Relaxed structures from a DFT study of interstitial Fe in Si3N4 (P63/m)

They can include metastable forms and reference structures, such as a clean host or a free molecule. Learned potentials proposed many of the starting structures, and made any amorphous part.

A periodic cell (FeN96Si72, charge +2, net moment 4 μB), relaxed in HSE06:
169
Lattice="0 -13.1593 0 11.3963 -6.5797 0 -3.7988 6.5797 11.6104" pbc="T T T"
N 8.617 -15.328 0.732
Si 5.387 -14.682 0.733
Si 10.021 -14.311 0.733
N 5.207 -12.959 0.731
N 1.375 -11.189 0.726
N 8.965 -11.191 0.732
Si -0.21 -10.489 0.725
Si 7.382 -10.484 0.733
N 0.002 -8.774 0.731
N 4.82 -8.755 0.718
N 7.596 -8.77 0.732
Si 1.59 -8.1 0.715
Si 9.187 -8.096 0.725
Si 6.218 -7.731 0.716
N 1.403 -6.377 0.718
N 9.002 -6.373 0.726
N 5.171 -4.607 0.718
Si 3.585 -3.908 0.715
N 1.017 -2.176 0.726
N 3.796 -2.195 0.731
Si 2.417 -1.154 0.726
N 10.38 -17.567 2.18
Si 7.811 -15.826 2.18
N 6.221 -15.136 2.185
N 2.388 -13.366 2.18
N 9.997 -13.363 2.185
Si 5.179 -12.011 2.179
Si 2.209 -11.642 2.173
Si 9.799 -11.64 2.18
N 3.8 -10.971 2.181
N 6.572 -10.98 2.185
Si 4.011 -9.262 2.157
N 2.433 -8.541 2.173
N 10.022 -8.545 2.18
N 6.18 -6.78 2.174
Si 1.37 -5.423 2.157
Si 8.976 -5.424 2.173
Si 6.014 -5.055 2.157
N -0.006 -4.386 2.182
N 2.781 -4.417 2.173
N 7.6 -4.382 2.181
Si 0.208 -2.672 2.173
N 8.622 -15.326 3.634
Si 5.385 -14.687 3.631
Si 10.025 -14.31 3.631
N 5.206 -12.964 3.634
N 1.385 -11.173 3.63
N 8.959 -11.189 3.633
Si -0.208 -10.491 3.625
Si 7.378 -10.481 3.631
N 0.012 -8.775 3.646
N 4.817 -8.76 3.619
N 7.592 -8.761 3.647
Si 1.587 -8.092 3.604
Si 9.187 -8.092 3.624
Si 6.213 -7.739 3.604
N 1.404 -6.37 3.622
N 8.982 -6.372 3.63
N 5.176 -4.609 3.62
Si 3.594 -3.91 3.604
N 1.027 -2.192 3.63
N 3.79 -2.204 3.646
Si 2.414 -1.155 3.624
Si 5.183 -12.019 5.08
Si 2.198 -11.651 5.077
N 3.796 -10.978 5.09
N 6.559 -10.965 5.086
Si 4.035 -9.298 5.056
N 2.499 -8.435 5.088
N -1.379 -6.779 5.085
N 6.059 -6.777 5.091
Si 1.315 -5.418 5.056
Si 8.99 -5.43 5.077
Si -1.609 -5.061 5.079
Si 6.036 -5.016 5.056
N 2.836 -4.529 5.087
N -0.018 -4.373 5.088
N 7.61 -4.381 5.089
Si 0.206 -2.654 5.077
Si 7.816 -2.66 5.08
N -1.37 -1.956 5.077
N 6.214 -1.996 5.085
N 2.381 -0.206 5.077
N -1.012 2.165 5.077
Fe 3.798 -6.58 5.805
N 8.608 -15.324 6.533
N 5.214 -12.953 6.533
N 1.381 -11.164 6.525
N 8.966 -11.204 6.534
Si -0.22 -10.5 6.531
Si 7.39 -10.505 6.534
N -0.014 -8.778 6.522
N 7.613 -8.786 6.522
N 4.759 -8.631 6.524
Si 9.205 -8.099 6.531
Si -1.394 -7.729 6.534
N 1.537 -6.382 6.52
N 8.975 -6.381 6.526
N 5.096 -4.724 6.522
N 1.036 -2.194 6.525
N 3.8 -2.181 6.521
Si 5.398 -1.509 6.533
Si 2.413 -1.14 6.531
Si 1.559 -8.143 6.555
Si 6.281 -7.741 6.555
Si 3.561 -3.861 6.555
Si 5.181 -12.004 7.986
N 3.806 -10.955 7.964
N 6.569 -10.967 7.981
Si 4.002 -9.25 8.007
N 2.419 -8.55 7.991
N -1.387 -6.787 7.981
N 6.192 -6.789 7.988
Si 1.383 -5.421 8.006
Si -1.592 -5.067 7.987
Si 6.009 -5.067 8.007
N 0.004 -4.399 7.964
N 2.779 -4.4 7.992
N 7.583 -4.384 7.965
Si 0.218 -2.679 7.98
Si 7.804 -2.668 7.986
N -1.364 -1.971 7.977
N 6.211 -1.986 7.98
N 2.389 -0.196 7.977
Si -2.43 1.151 7.98
Si 2.21 1.528 7.98
N -1.026 2.167 7.977
Si 7.388 -10.487 9.437
N -0.004 -8.778 9.429
N 7.602 -8.773 9.428
N 4.815 -8.743 9.438
Si -1.381 -7.736 9.438
N 1.415 -6.379 9.437
N -2.427 -4.615 9.431
N 5.162 -4.618 9.438
N 1.023 -2.18 9.426
N 3.796 -2.189 9.429
Si -2.203 -1.519 9.431
Si 5.387 -1.517 9.437
Si 2.417 -1.148 9.431
N -2.402 0.203 9.426
N 5.208 0.207 9.431
N 1.375 1.976 9.426
Si -0.215 2.667 9.431
N -2.785 4.408 9.431
Si 1.581 -8.105 9.454
Si 6.226 -7.737 9.454
Si 3.585 -3.898 9.454
Si 5.179 -12.005 10.885
N 3.8 -10.964 10.879
N 6.578 -10.983 10.885
Si 4.01 -9.251 10.896
N 2.425 -8.552 10.892
N -1.406 -6.786 10.885
N 6.193 -6.782 10.892
Si 1.377 -5.428 10.895
Si -1.591 -5.063 10.885
Si 6.006 -5.06 10.895
N 0 -4.389 10.879
N 2.776 -4.405 10.893
N 7.594 -4.386 10.88
Si 0.214 -2.675 10.878
Si 7.806 -2.671 10.885
N -1.369 -1.968 10.879
N 6.221 -1.97 10.885
N 2.388 -0.201 10.88
Si -2.425 1.152 10.878
Si 2.209 1.523 10.878
N -1.021 2.169 10.879

A periodic cell (FeN96Si72, charge +1, net moment 3 μB), relaxed in HSE06:
169
Lattice="0 -13.1593 0 11.3963 -6.5797 0 -3.7988 6.5797 11.6104" pbc="T T T"
N 8.617 -15.33 0.731
Si 5.388 -14.681 0.732
Si 10.019 -14.311 0.732
N 5.206 -12.958 0.731
N 1.373 -11.189 0.726
N 8.967 -11.19 0.731
Si -0.211 -10.488 0.726
Si 7.383 -10.486 0.732
N 0.001 -8.773 0.729
N 4.819 -8.754 0.719
N 7.597 -8.771 0.729
Si 1.59 -8.1 0.718
Si 9.187 -8.098 0.726
Si 6.218 -7.731 0.718
N 1.404 -6.376 0.719
N 9.003 -6.375 0.726
N 5.171 -4.608 0.719
Si 3.586 -3.908 0.718
N 1.018 -2.174 0.726
N 3.797 -2.194 0.729
Si 2.419 -1.153 0.726
N 10.38 -17.569 2.179
Si 7.811 -15.828 2.18
N 6.224 -15.131 2.183
N 2.387 -13.364 2.179
N 9.991 -13.363 2.183
Si 5.178 -12.01 2.18
Si 2.208 -11.641 2.175
Si 9.802 -11.64 2.18
N 3.799 -10.97 2.177
N 6.576 -10.984 2.183
Si 4.011 -9.26 2.163
N 2.431 -8.545 2.172
N 10.024 -8.545 2.179
N 6.184 -6.781 2.172
Si 1.371 -5.424 2.163
Si 8.977 -5.426 2.175
Si 6.013 -5.055 2.163
N -0.005 -4.384 2.178
N 2.779 -4.413 2.172
N 7.601 -4.384 2.177
Si 0.21 -2.671 2.175
N 8.619 -15.329 3.633
Si 5.388 -14.683 3.631
Si 10.021 -14.311 3.631
N 5.206 -12.959 3.633
N 1.379 -11.181 3.63
N 8.966 -11.189 3.633
Si -0.211 -10.49 3.626
Si 7.382 -10.484 3.631
N 0.004 -8.776 3.636
N 4.824 -8.766 3.616
N 7.597 -8.767 3.636
Si 1.585 -8.095 3.609
Si 9.189 -8.096 3.626
Si 6.217 -7.738 3.61
N 1.392 -6.375 3.616
N 8.992 -6.374 3.63
N 5.179 -4.598 3.616
Si 3.592 -3.905 3.609
N 1.023 -2.184 3.63
N 3.793 -2.196 3.636
Si 2.416 -1.153 3.627
Si 5.18 -12.012 5.081
Si 2.204 -11.645 5.078
N 3.798 -10.969 5.084
N 6.568 -10.974 5.084
Si 4.025 -9.271 5.063
N 2.464 -8.483 5.078
N -1.392 -6.781 5.084
N 6.114 -6.783 5.079
Si 1.354 -5.43 5.063
Si 8.982 -5.427 5.078
Si -1.597 -5.06 5.081
Si 6.016 -5.037 5.063
N 2.817 -4.473 5.078
N -0.003 -4.384 5.084
N 7.6 -4.385 5.084
Si 0.209 -2.667 5.078
Si 7.812 -2.667 5.081
N -1.372 -1.965 5.079
N 6.219 -1.983 5.084
N 2.387 -0.205 5.079
N -1.017 2.17 5.079
Fe 3.798 -6.58 5.806
N 8.613 -15.329 6.533
N 5.21 -12.954 6.532
N 1.378 -11.176 6.527
N 8.968 -11.194 6.532
Si -0.215 -10.492 6.53
Si 7.388 -10.493 6.533
N -0.004 -8.774 6.527
N 7.6 -8.775 6.527
N 4.78 -8.687 6.533
Si 1.581 -8.122 6.548
Si 9.193 -8.099 6.53
Si -1.385 -7.732 6.533
Si 6.243 -7.729 6.548
N 1.482 -6.376 6.533
N 8.989 -6.378 6.527
N 5.132 -4.676 6.533
Si 3.571 -3.888 6.548
N 1.028 -2.185 6.527
N 3.799 -2.19 6.527
Si 5.392 -1.515 6.533
Si 2.417 -1.148 6.53
Si 5.18 -12.006 7.985
N 3.803 -10.963 7.975
N 6.573 -10.975 7.981
Si 4.004 -9.254 8.002
N 2.418 -8.561 7.995
N -1.396 -6.785 7.981
N 6.205 -6.784 7.995
Si 1.379 -5.421 8.002
Si -1.593 -5.063 7.985
Si 6.011 -5.064 8.002
N 0 -4.392 7.975
N 2.772 -4.393 7.995
N 7.592 -4.384 7.975
Si 0.214 -2.675 7.98
Si 7.807 -2.669 7.985
N -1.369 -1.97 7.978
N 6.217 -1.979 7.981
N 2.39 -0.2 7.978
Si -2.425 1.152 7.98
Si 2.209 1.524 7.98
N -1.022 2.17 7.978
Si 7.386 -10.488 9.436
N -0.004 -8.776 9.434
N 7.601 -8.775 9.434
N 4.817 -8.746 9.439
Si 1.584 -8.104 9.448
Si -1.38 -7.733 9.436
Si 6.226 -7.735 9.449
N 1.412 -6.378 9.439
N -2.428 -4.614 9.432
N 5.165 -4.614 9.439
Si 3.585 -3.9 9.449
N 1.02 -2.175 9.428
N 3.798 -2.189 9.434
Si -2.205 -1.52 9.431
Si 5.389 -1.518 9.436
Si 2.418 -1.149 9.431
N -2.395 0.204 9.428
N 5.209 0.205 9.432
N 1.373 1.972 9.428
Si -0.214 2.669 9.431
N -2.783 4.409 9.432
Si 5.178 -12.006 10.885
N 3.799 -10.965 10.882
N 6.578 -10.985 10.885
Si 4.011 -9.251 10.893
N 2.425 -8.551 10.892
N -1.406 -6.784 10.886
N 6.192 -6.783 10.892
Si 1.378 -5.428 10.893
Si -1.591 -5.061 10.885
Si 6.006 -5.06 10.893
N 0 -4.388 10.882
N 2.777 -4.405 10.892
N 7.596 -4.386 10.882
Si 0.213 -2.674 10.879
Si 7.808 -2.671 10.885
N -1.371 -1.969 10.88
N 6.223 -1.97 10.885
N 2.39 -0.202 10.88
Si -2.423 1.152 10.879
Si 2.208 1.522 10.879
N -1.021 2.171 10.88

A periodic cell (FeN96Si72, net moment 2 μB), relaxed in HSE06:
169
Lattice="0 -13.1593 0 11.3963 -6.5797 0 -3.7988 6.5797 11.6104" pbc="T T T"
N 8.617 -15.337 0.721
Si 5.388 -14.678 0.721
Si 10.016 -14.313 0.721
N 5.201 -12.954 0.72
N 8.973 -11.187 0.72
N 1.395 -11.148 0.749
Si -0.205 -10.491 0.742
Si 7.386 -10.487 0.721
N -0.004 -8.775 0.726
N 4.82 -8.753 0.725
N 7.601 -8.775 0.726
Si 1.589 -8.103 0.727
Si 9.187 -8.09 0.742
Si 6.222 -7.731 0.727
N 1.405 -6.378 0.725
N 8.956 -6.377 0.749
N 5.17 -4.608 0.725
Si 3.583 -3.905 0.727
N 1.043 -2.214 0.749
N 3.798 -2.189 0.726
Si 2.412 -1.157 0.742
N 10.376 -17.573 2.185
Si 7.807 -15.829 2.174
N 6.225 -15.124 2.17
N 2.385 -13.359 2.185
N 9.984 -13.365 2.171
Si 5.18 -12.007 2.173
Si 2.216 -11.632 2.19
Si 9.804 -11.642 2.173
N 3.806 -10.964 2.184
N 6.582 -10.989 2.17
Si 4.013 -9.249 2.178
N 2.429 -8.544 2.178
N 10.03 -8.546 2.185
N 6.184 -6.783 2.178
Si 1.379 -5.431 2.178
Si 8.965 -5.424 2.19
Si 6.002 -5.059 2.178
N -0.003 -4.394 2.184
N 2.781 -4.412 2.178
N 7.591 -4.381 2.184
Si 0.214 -2.683 2.19
N 8.616 -15.331 3.623
Si 5.387 -14.68 3.621
Si 10.018 -14.313 3.621
N 5.206 -12.956 3.623
N 1.375 -11.187 3.639
N 8.968 -11.191 3.623
Si -0.212 -10.489 3.635
Si 7.385 -10.485 3.621
N 0 -8.775 3.625
N 4.82 -8.752 3.629
N 7.598 -8.771 3.625
Si 1.591 -8.101 3.629
Si 9.189 -8.098 3.635
Si 6.219 -7.73 3.629
N 1.406 -6.378 3.629
N 9 -6.375 3.639
N 5.169 -4.609 3.629
Si 3.584 -3.908 3.629
N 1.02 -2.177 3.639
N 3.796 -2.193 3.625
Si 2.417 -1.152 3.635
Si 5.179 -12.007 5.073
Si 2.21 -11.639 5.087
N 3.8 -10.967 5.083
N 6.577 -10.982 5.069
Si 4.012 -9.252 5.079
N 2.428 -8.551 5.079
N -1.404 -6.784 5.069
N 6.19 -6.781 5.079
Si 1.377 -5.429 5.079
Si 8.974 -5.426 5.087
Si -1.593 -5.062 5.073
Si 6.005 -5.058 5.079
N -0.002 -4.388 5.083
N 2.777 -4.408 5.079
N 7.596 -4.384 5.083
Si 0.211 -2.674 5.087
Si 7.808 -2.67 5.073
N -1.372 -1.969 5.085
N 6.222 -1.972 5.069
N 2.39 -0.203 5.085
N -1.02 2.172 5.085
N 8.617 -15.325 6.522
N 5.211 -12.96 6.522
N 1.371 -11.195 6.537
N 8.963 -11.193 6.522
Si -0.211 -10.49 6.534
Si 7.382 -10.476 6.517
N 0.005 -8.779 6.524
N 7.599 -8.765 6.524
N 4.815 -8.747 6.53
Si 1.594 -8.101 6.53
Si 9.189 -8.097 6.534
Si -1.369 -7.735 6.517
Si 6.217 -7.728 6.53
N 1.412 -6.377 6.53
N 9.008 -6.374 6.537
N 5.167 -4.615 6.53
Si 3.583 -3.91 6.53
N 1.015 -2.17 6.537
N 3.79 -2.196 6.524
Si 5.381 -1.527 6.517
Si 2.416 -1.153 6.534
Si 5.184 -12.002 7.966
N 3.798 -10.97 7.982
N 6.553 -10.946 7.958
Si 4.013 -9.255 7.981
N 2.426 -8.551 7.983
N -1.36 -6.782 7.958
N 6.192 -6.782 7.983
Si 1.374 -5.428 7.981
Si -1.591 -5.069 7.966
Si 6.008 -5.056 7.981
N -0.004 -4.384 7.982
N 2.776 -4.406 7.983
N 7.6 -4.384 7.982
Si 0.21 -2.672 7.987
Si 7.801 -2.668 7.966
N -1.376 -1.972 7.987
N 6.202 -2.011 7.958
N 2.395 -0.205 7.987
Si -2.42 1.154 7.987
Si 2.208 1.518 7.987
N -1.02 2.177 7.987
Si 7.373 -10.5 9.416
N -0.009 -8.768 9.434
N 4.819 -8.755 9.434
N 7.596 -8.782 9.434
Si 1.586 -8.1 9.431
Si -1.385 -7.715 9.416
Si 6.221 -7.735 9.431
N 1.403 -6.376 9.433
N -2.441 -4.647 9.425
N 5.172 -4.608 9.434
Si 3.587 -3.904 9.431
N 1.02 -2.176 9.437
N 3.807 -2.189 9.434
Si -2.213 -1.52 9.437
Si 5.406 -1.524 9.416
Si 2.422 -1.155 9.437
N -2.395 0.204 9.437
N 5.244 0.209 9.425
N 1.373 1.972 9.437
Si -0.211 2.676 9.437
N -2.804 4.437 9.425
Fe 7.597 -13.159 10.16
Si 5.182 -12.024 10.902
N 3.806 -10.971 10.884
N 6.602 -11.017 10.893
Si 4.009 -9.255 10.882
N 2.424 -8.552 10.881
N -1.446 -6.789 10.893
N 6.193 -6.783 10.881
Si 1.376 -5.424 10.881
Si -1.608 -5.056 10.902
Si 6.01 -5.06 10.882
N -0.009 -4.391 10.884
N 2.777 -4.404 10.881
N 7.598 -4.377 10.884
Si 0.21 -2.676 10.887
Si 7.821 -2.659 10.902
N -1.375 -1.972 10.885
N 6.239 -1.933 10.893
N 2.394 -0.204 10.885
Si -2.423 1.155 10.887
Si 2.211 1.521 10.887
N -1.021 2.176 10.885

A periodic cell (FeN96Si72, charge +2, net moment 4 μB), relaxed in DD-r2SCAN (24.8% exact exchange):
169
Lattice="0 -13.1054 0 11.3496 -6.5527 0 -3.7832 6.5527 11.5686" pbc="T T T"
N 8.58 -15.267 0.729
Si 5.364 -14.62 0.73
Si 9.978 -14.255 0.73
N 5.186 -12.903 0.729
N 1.371 -11.145 0.724
N 8.931 -11.146 0.729
Si -0.207 -10.446 0.723
Si 7.355 -10.442 0.73
N 0.002 -8.738 0.729
N 4.798 -8.72 0.716
N 7.565 -8.735 0.729
Si 1.583 -8.064 0.713
Si 9.149 -8.061 0.723
Si 6.191 -7.702 0.714
N 1.397 -6.349 0.717
N 8.965 -6.345 0.724
N 5.152 -4.59 0.717
Si 3.574 -3.892 0.713
N 1.011 -2.169 0.724
N 3.781 -2.186 0.729
Si 2.405 -1.152 0.723
Si 3.992 -9.223 2.15
N 10.34 -17.494 2.172
Si 7.776 -15.761 2.172
N 6.193 -15.073 2.177
N 2.378 -13.314 2.173
N 9.957 -13.31 2.177
Si 5.16 -11.96 2.172
Si 2.201 -11.597 2.166
Si 9.76 -11.595 2.172
N 3.784 -10.926 2.174
N 6.547 -10.933 2.177
N 2.421 -8.505 2.166
N 9.979 -8.509 2.173
N 6.155 -6.755 2.167
Si 1.366 -5.399 2.15
Si 8.941 -5.4 2.166
Si 5.99 -5.037 2.15
N -0.005 -4.369 2.175
N 2.772 -4.397 2.166
N 7.568 -4.364 2.174
Si 0.205 -2.661 2.166
N 8.584 -15.265 3.621
Si 5.363 -14.625 3.618
Si 9.982 -14.254 3.618
N 5.185 -12.908 3.621
N 1.381 -11.129 3.617
N 8.925 -11.144 3.62
Si -0.204 -10.448 3.612
Si 7.351 -10.439 3.617
N 0.012 -8.739 3.633
N 4.794 -8.725 3.608
N 7.561 -8.725 3.634
Si 1.579 -8.057 3.592
Si 9.149 -8.057 3.611
Si 6.187 -7.709 3.593
N 1.399 -6.342 3.611
N 8.946 -6.344 3.617
N 5.157 -4.593 3.609
Si 3.582 -3.894 3.592
N 1.02 -2.184 3.617
N 3.775 -2.196 3.633
Si 2.403 -1.152 3.612
Si 4.015 -9.263 5.038
Si 1.31 -5.392 5.038
Si 6.015 -4.998 5.039
Si 5.164 -11.969 5.062
Si 2.189 -11.606 5.059
N 3.78 -10.935 5.071
N 6.535 -10.92 5.067
N 2.485 -8.404 5.071
N -1.375 -6.753 5.067
N 6.038 -6.751 5.074
Si 8.955 -5.406 5.059
Si -1.602 -5.043 5.061
N 2.825 -4.507 5.07
N -0.018 -4.355 5.07
N 7.58 -4.363 5.071
Si 0.203 -2.643 5.059
Si 7.781 -2.648 5.062
N 6.188 -1.985 5.067
N -1.366 -1.947 5.059
N 2.372 -0.208 5.059
N -1.006 2.157 5.059
Fe 3.782 -6.553 5.785
N 8.571 -15.263 6.51
N 5.193 -12.898 6.51
N 8.931 -11.159 6.511
N 1.377 -11.12 6.502
Si -0.216 -10.458 6.508
Si 7.362 -10.463 6.511
N 7.583 -8.751 6.499
N -0.015 -8.743 6.499
N 4.74 -8.599 6.499
Si 1.55 -8.108 6.531
Si 9.167 -8.063 6.508
Si -1.39 -7.7 6.511
Si 6.255 -7.713 6.531
N 1.527 -6.354 6.496
N 8.94 -6.352 6.503
N 5.079 -4.702 6.499
Si 3.55 -3.843 6.532
N 1.03 -2.186 6.502
N 3.785 -2.171 6.498
Si 5.376 -1.5 6.51
Si 2.401 -1.137 6.508
N 3.79 -10.91 7.936
N 0.004 -4.38 7.936
N 7.553 -4.367 7.936
N -1.36 -1.962 7.949
N 2.38 -0.198 7.949
N -1.019 2.159 7.949
Si 5.162 -11.953 7.958
N 6.545 -10.922 7.952
Si 3.983 -9.212 7.977
N 2.408 -8.513 7.96
N -1.381 -6.762 7.952
N 6.166 -6.764 7.959
Si 1.378 -5.397 7.977
Si -1.584 -5.049 7.958
Si 5.986 -5.049 7.978
N 2.771 -4.381 7.962
Si 0.214 -2.667 7.952
Si 7.769 -2.657 7.958
N 6.184 -1.976 7.952
Si -2.417 1.148 7.952
Si 2.202 1.519 7.952
Si 7.36 -10.445 9.404
N -0.003 -8.742 9.395
N 4.793 -8.708 9.404
N 7.57 -8.737 9.394
Si 1.575 -8.069 9.419
Si -1.376 -7.706 9.404
Si 6.199 -7.707 9.419
N 1.41 -6.35 9.403
N -2.414 -4.597 9.397
N 5.144 -4.6 9.403
Si 3.573 -3.883 9.42
N 1.017 -2.172 9.393
N 3.781 -2.18 9.395
Si -2.195 -1.51 9.398
Si 5.364 -1.508 9.404
Si 2.405 -1.146 9.398
N -2.392 0.205 9.392
N 5.187 0.208 9.397
N 1.372 1.967 9.392
Si -0.211 2.655 9.398
N -2.775 4.388 9.397
Si 5.159 -11.954 10.846
N 3.784 -10.919 10.841
N 6.554 -10.937 10.846
N -1.4 -6.761 10.846
Si -1.584 -5.045 10.846
N 0 -4.371 10.84
N 7.563 -4.368 10.841
Si 0.21 -2.664 10.839
Si 7.772 -2.66 10.846
N -1.366 -1.959 10.841
N 6.194 -1.961 10.846
N 2.379 -0.202 10.841
Si -2.413 1.149 10.839
Si 2.201 1.514 10.839
N -1.015 2.161 10.841
Si 3.991 -9.213 10.856
N 2.413 -8.516 10.853
N 6.168 -6.757 10.853
Si 1.374 -5.404 10.855
Si 5.982 -5.042 10.856
N 2.767 -4.386 10.853

A periodic cell (FeN96Si72, charge +1, net moment 3 μB), relaxed in DD-r2SCAN (24.8% exact exchange):
169
Lattice="0 -13.1054 0 11.3496 -6.5527 0 -3.7832 6.5527 11.5686" pbc="T T T"
N 8.58 -15.269 0.728
Si 5.365 -14.618 0.729
Si 9.976 -14.255 0.729
N 5.185 -12.902 0.728
N 1.37 -11.145 0.723
N 8.932 -11.145 0.728
Si -0.208 -10.445 0.723
Si 7.356 -10.443 0.729
N 0.001 -8.738 0.727
N 4.797 -8.72 0.717
N 7.565 -8.736 0.727
Si 1.583 -8.064 0.716
Si 9.149 -8.063 0.723
Si 6.191 -7.702 0.716
N 1.398 -6.348 0.717
N 8.966 -6.347 0.723
N 5.152 -4.591 0.717
Si 3.574 -3.892 0.716
N 1.012 -2.167 0.723
N 3.781 -2.185 0.727
Si 2.407 -1.151 0.723
N 10.339 -17.495 2.171
Si 7.776 -15.763 2.172
N 6.196 -15.068 2.175
N 2.378 -13.312 2.171
N 9.95 -13.311 2.175
Si 5.159 -11.958 2.172
Si 2.2 -11.596 2.167
Si 9.763 -11.595 2.172
N 3.783 -10.925 2.17
N 6.551 -10.938 2.175
Si 3.992 -9.221 2.156
N 2.418 -8.509 2.165
N 9.981 -8.509 2.171
N 6.159 -6.756 2.165
Si 1.367 -5.4 2.156
Si 8.941 -5.402 2.167
Si 5.988 -5.037 2.156
N -0.004 -4.367 2.17
N 2.77 -4.393 2.165
N 7.569 -4.366 2.17
Si 0.206 -2.66 2.167
N 8.581 -15.268 3.62
Si 5.365 -14.62 3.618
Si 9.978 -14.254 3.618
N 5.185 -12.904 3.619
N 1.375 -11.136 3.617
N 8.931 -11.145 3.62
Si -0.207 -10.448 3.613
Si 7.354 -10.442 3.618
N 0.004 -8.74 3.623
N 4.801 -8.73 3.605
N 7.565 -8.732 3.623
Si 1.578 -8.061 3.598
Si 9.15 -8.061 3.613
Si 6.191 -7.708 3.598
N 1.388 -6.346 3.605
N 8.956 -6.346 3.617
N 5.159 -4.582 3.605
Si 3.579 -3.89 3.598
N 1.017 -2.176 3.617
N 3.778 -2.187 3.623
Si 2.404 -1.15 3.614
Si 4.005 -9.236 5.046
Si 1.347 -5.404 5.045
Si 5.995 -5.018 5.046
Si 5.161 -11.961 5.062
Si 2.195 -11.6 5.06
N 3.782 -10.927 5.066
N 6.544 -10.929 5.065
N 2.45 -8.452 5.062
N -1.388 -6.756 5.066
N 6.093 -6.757 5.062
Si 8.947 -5.404 5.06
Si -1.59 -5.042 5.062
N -0.005 -4.365 5.066
N 2.804 -4.45 5.062
N 7.571 -4.366 5.066
Si 0.205 -2.655 5.06
Si 7.777 -2.655 5.062
N -1.368 -1.956 5.06
N 6.191 -1.973 5.066
N 2.376 -0.207 5.06
N -1.01 2.162 5.06
Fe 3.782 -6.553 5.785
N 8.575 -15.267 6.509
N 5.188 -12.899 6.509
N 8.933 -11.15 6.509
N 1.373 -11.132 6.504
Si -0.212 -10.451 6.507
Si 7.36 -10.451 6.509
N -0.006 -8.739 6.504
N 4.761 -8.656 6.508
N 7.57 -8.74 6.504
Si 1.57 -8.087 6.524
Si 9.155 -8.064 6.507
Si -1.382 -7.702 6.509
Si 6.218 -7.702 6.524
N 1.472 -6.349 6.508
N 8.953 -6.349 6.504
N 5.115 -4.654 6.508
Si 3.56 -3.869 6.524
N 1.021 -2.177 6.504
N 3.783 -2.179 6.504
Si 5.37 -1.506 6.509
Si 2.404 -1.144 6.507
N 3.787 -10.918 7.946
N 0 -4.374 7.946
N 7.561 -4.366 7.946
N -1.366 -1.961 7.95
N -1.016 2.162 7.95
Si 5.16 -11.955 7.956
N 6.548 -10.93 7.953
Si 3.986 -9.216 7.971
N 2.406 -8.524 7.965
N -1.391 -6.76 7.953
N 6.177 -6.759 7.965
Si 1.374 -5.397 7.971
Si -1.585 -5.045 7.956
Si 5.987 -5.045 7.971
N 2.764 -4.376 7.965
Si 0.21 -2.664 7.952
Si 7.772 -2.658 7.956
N 6.19 -1.969 7.953
N 2.38 -0.202 7.95
Si -2.413 1.149 7.952
Si 2.2 1.515 7.952
Si 7.358 -10.445 9.402
N -0.004 -8.74 9.399
N 4.795 -8.712 9.404
N 7.569 -8.739 9.399
Si 1.577 -8.068 9.413
Si -1.376 -7.704 9.402
Si 6.198 -7.705 9.414
N 1.406 -6.35 9.404
N -2.416 -4.596 9.399
N 5.146 -4.596 9.404
Si 3.573 -3.885 9.413
N 1.014 -2.168 9.395
N 3.782 -2.181 9.399
Si -2.198 -1.511 9.398
Si 5.365 -1.51 9.402
Si 2.406 -1.147 9.398
N -2.386 0.205 9.395
N 5.187 0.207 9.399
N 1.369 1.963 9.395
Si -0.211 2.658 9.398
N -2.774 4.39 9.399
Si 5.158 -11.955 10.846
N 3.783 -10.92 10.843
N 6.553 -10.939 10.846
N -1.401 -6.759 10.846
Si -1.584 -5.043 10.846
N 0 -4.37 10.843
N 7.564 -4.368 10.843
Si 0.209 -2.662 10.841
Si 7.773 -2.66 10.846
N -1.367 -1.96 10.842
N 6.195 -1.961 10.846
N 2.38 -0.204 10.842
Si -2.411 1.149 10.841
Si 2.2 1.513 10.841
N -1.015 2.163 10.842
Si 3.991 -9.213 10.853
N 2.413 -8.515 10.852
N 6.167 -6.758 10.852
Si 1.374 -5.404 10.853
Si 5.982 -5.042 10.853
N 2.768 -4.386 10.852
